First-principles data

CsLuO2 (#194)
functional: DFT-LDA
CBM effective mass: 0.43 m_e